formula & symmetry & theory & remark & ω_max(Γ) [cm⁻¹] \\
\hline
IrSi₃As₂ & P1 & r2SCAN meta-GGA & without LO-TO splitting & 518 \\
silver(I) metaphosphate & P2₁/c & r2SCAN meta-GGA & without LO-TO splitting & 1229 \\